DFT results

formula, space group, method, remark, enthalpy of mixing ΔH_mix from the R3m end members BaTiO₃ and SrTiO₃ [meV atom⁻¹]
rhombohedral barium strontium titanium oxide (BaSrTi₂O₆), "R3m, rhombohedral", PBEsol0, doubtful: it includes the strain energy of another functional's geometry, 9.768